## Cd2Ge2As3P [C2], Cd vacancy
r2SCAN+rVV10 with HSE06 band edges results
remark: further charges may be stable
transition level ε(0/2-) measured from the VBM: 0.08 eV
transition level ε(0/2-) measured down from the CBM: 0.74 eV

## Y4Al4O11 [P1], O vacancy, site 1a at 0.22 0.84 0.71, in the growth that favours it most
r2SCAN with HSE06 band edges results
remark: The perfect crystal gains by a distortion that a defect or a carrier set off in another calculation, so it is probably unstable at 0 K, and these numbers are for the undistorted form
formation energy with the Fermi level at midgap: 1.04 eV

## moganite (SiO2) [C2/c], C at the O position, site 8f at 0.21 0.43 0.69
r2SCAN with HSE06 band edges results
remark: further charges may be stable
zero-phonon transition energy for hole capture by the q = -1 defect: 5.03 eV
reorganization energy for hole capture by the q = -1 defect: 1.21 eV
average phonon energy ⟨ħω⟩ for hole trapping at a defect of charge -1: 87 meV
lower bound on the electron–phonon coupling strength (Huang–Rhys S) for hole capture at defect charge -1: 13.9
classical activation barrier to radiationless hole capture at a centre of charge -1: 3.04 eV
luminescence band maximum for radiative capture of a hole by the defect with charge -1: 3.83 eV

## dehydroxylated pyrophyllite (Al2Si4O11), O self-interstitial, in the growth that favours it most
r2SCAN+rVV10 with HSE06 band edges results
remark: further charges may be stable
formation energy E_f of the defect with charge 0 for a Fermi level at the top of the valence band: 1.73 eV
formation energy E_f of the defect with charge -1 for a Fermi level at the top of the valence band: 4.07 eV
formation energy E_f of the defect with charge -2 for a Fermi level at the top of the valence band: 7.71 eV

## HfSiO4 [I41/amd], B on Si's site next to interstitial H
PBE0 results
transition level ε(+/0) measured from the VBM: 0.98 eV
transition level ε(0/2-) measured from the VBM: 6.16 eV

## rhombohedral Sn4As3 [R-3m], (0001) surface plane, Sn-terminated, with As beneath
r2SCAN+rVV10 results
surface energy σ: 0.52 J/m2

## orthorhombic Rb2S3 [Cmc21], (010) surface plane, S-terminated, with 2 S beneath, from the bulk band edges
HSE06 results
ionization energy: 5.18 eV

## RuGa2 [Fddd], Ru vacancy, in the growth that favours it most
r2SCAN with HSE06 band edges results
formation energy E_f of the defect with charge +2 for a Fermi level at the top of the valence band: 1.88 eV

## cubic diamond (C), substitutional As impurity adjacent to a substitutional O impurity
r2SCAN results
remark: As_C–O_C(0) has rearranged away from the named sites; As_C–O_C(-1) is lower with its parts further apart
transition level ε(0/-) measured from the VBM: 2.97 eV

## Al4SnO7 [Pmn21], (110) surface, ending in O over Sn, from the bulk band edges
HSE06 results
ionization energy: 6.93 eV

## hexagonal Li2Ba2SbAs [P-6m2], Sb monovacancy, in the growth that favours it most
r2SCAN+rVV10 with HSE06 band edges results
remark: further charges may be stable
formation energy E_f of the defect with charge +3 for a Fermi level at the top of the valence band: -0.55 eV
formation energy E_f of the defect with charge +2 for a Fermi level at the top of the valence band: -1.01 eV
formation energy E_f of the defect with charge +1 for a Fermi level at the top of the valence band: -0.64 eV
formation energy E_f of the defect with charge 0 for a Fermi level at the top of the valence band: 0.69 eV

## orthorhombic MgInBr3 [Pnma], (101) surface plane, In-terminated, with Br, In, 2 Br and Mg beneath, from the bulk band edges
HSE06 results
conduction band minimum below the vacuum level: 2.65 eV